First-principles data

Crystal; Space group; Case; Theory; FWHM of the defect emission band at 300 K [eV]; HR factor of the defect
LaP7; P2_1/c; Ge_P; the study of a defect (r²SCAN, along one configuration coordinate); 0.23; 6.4
MgCdSi2As4; I-4; Rb_Cd; the study of a defect (r²SCAN, along one configuration coordinate); 0.28; 9.6
MgS; F-43m; P on S's site; the study of a defect (r²SCAN, along one configuration coordinate); 0.47; 16.7
8H-SiC; P63mc; Cr on Si's site; the study of a defect (r²SCAN, along one configuration coordinate); 0.42; 3.2